DFT results

The (11-20) surface of ZnSiN2 (R3m) (9.2 Å film) was studied in optB88-vdW, where its valence band maximum below the vacuum level equals 5.61 eV.
La2Sc8AlInN12 (#12) was studied in MACE-MPA-0 (machine-learned potential) (remark: doubtful: the cell and its end members may not have kept one structure), where its ΔE_mix vs. C2/m LaSc4InN6 and C2/m LaSc4AlN6 equals 0.093 meV/atom.
A (10-10) slab of Cd3MgZn2O6 (#157) (10.1-Å-thick slab) was studied in GGA-PBEsol, where its CBM depth below vacuum equals 4.98 eV.
A (100) slab of TiCoNiSi6 (#107) (7.3-Å-thick slab) was studied in GGA-PBE, where its average nearest-neighbour interatomic distance equals 2.351 Å, its slab thickness between the outermost nuclei equals 5.831 Å and its shortest interatomic contact equals 2.241 Å.
A (10-10) slab of GaAl5N6 (#157) (9.4-Å-thick slab) was studied in GGA-PBE, where its CBM depth below vacuum equals 3.08 eV.
Within GGA-PBE, Ge substituting for Al (site 1 of 2) in ScInAl2O6 (R3) (1 in 8) (remark: doubtful) is found to have a M_tot per cell of 0.394 μ_B and a maximum local spin moment of 0.032 μ_B.
Within GGA-PBE, the (0001) surface of Cu2HfP2 (P-3m1) (12.1 Å film) is found to have a computed electronic band gap of 0.00 eV.
Within vdW-DF-C09, a substitutional nitrogen impurity at the oxygen site (N_O) in ice VIII (dihydrogen monoxide) (#141) (x_N = 25%) is found to have a M_tot per cell of 1 μ_B and a maximum local spin moment of 0.718 μ_B.
Within HSE06@PBE, a (100) slab of SrZnNF (#129) (7.3-Å-thick slab) is found to have a CBM depth below vacuum of 3.31 eV.
Within EAM (force field), Fe4Co3NiAl8 (#221) is found to have an average volume per atom of 13.2 Å3/atom.
An atomically thin sheet of Al2SeS (#156) (layer count 1) was studied in HSE06@PBE, where its computed direct gap Eg,dir equals 3.493 eV.
Within PET-MAD-S 1.6 (machine-learned potential), a (110) slab of fluorite-type platinum dialuminide (#225) (8.4-Å-thick slab) is found to have a surface energy per unit area of 1.44 J m-2.
Co substituting for Si (site 2 of 8) in GeSi2 (P1) (1 in 16) was studied in GGA-PBE, where its substitutional energy equals 1.36 eV.
ScInO3 (#161) was studied in GGA-PBE, where its ρ equals 5.488 g/cm3, its average nearest-neighbour interatomic distance equals 2.091 Å, its length of lattice vector a equals 5.459 Å, its length of lattice vector c equals 14.62 Å, its mean separation ⟨d⟩ between indium and its 6 closest neighbors equals 2.224 Å and its mean separation ⟨d⟩ between scandium and its 6 closest neighbors equals 2.148 Å.
CsRb3Pd2Bi2As2 (#38) was studied in DFT-LDA, where its ΔE_mix vs. Amm2 Cs2PdBiAs and Amm2 Rb2PdBiAs equals -7.561 meV/atom.
rutile-type chromium(IV) oxide was studied in revPBE, where its near-Fermi-level density of states (DOS, window half-width ≈ 0.4 eV) equals 0.285 states/eV per atom and its maximum local spin moment equals 2.037 μ_B.
Within GGA-PBEsol, a (100) slab of epsilon-dititanium nitride (#136) (4.9-Å-thick slab) is found to have a workfunction of 3.40 eV.
Within PBE0, InAlPSb (#156) is found to have a computed largest energy gap near the Fermi level of 1.654 eV and a computed ε(lowest unoccupied) − ε(highest occupied) of 1.654 eV.
A (11-20) slab of alpha-manganese monotelluride (4.2-Å-thick slab) was studied in GGA-PBEsol (remark: not the ground state), where its near-Fermi-level density of states (DOS, window half-width ≈ 0.4 eV) equals 0.717 states/eV per atom, its spin polarisation near the Fermi level equals 6.86 % and its maximum local spin moment equals 4.024 μ_B.
A (10-10) slab of Nb2AlC MAX phase (#194) (8.0-Å-thick slab) was studied in MACE-MPA-0 (machine-learned potential), where its surface energy per unit area equals 2.53 J m-2.
Nb substituting for W in HfWO5 (Pmma) (1 in 4) was studied in GGA-PBE, where its length of lattice vector a equals 7.488 Å, its b equals 3.873 Å, its length of lattice vector c equals 6.326 Å, its ⟨dNN⟩ (dopant site, 6-fold coordination) equals 1.982 Å and its relative variation of the volume per atom equals 1.364 %.
Within GGA-PBEsol, Pb2TeSe (#123) is found to have a ρ of 8.376 g/cm3, an average nearest-neighbour interatomic distance of 3.132 Å, a mean separation ⟨d⟩ between selenium and its 6 closest neighbors of 3.134 Å and a mean separation ⟨d⟩ between tellurium and its 6 closest neighbors of 3.134 Å.
Within HSE, a sheet of MoW2SeS5 (remark: doubtful) is found to have a valence band maximum below the vacuum level of 5.89 eV.
Be2Zn2Se3Te (#25) was studied in PBE+D3(BJ), where its effective mass of electrons equals 0.17 m_e.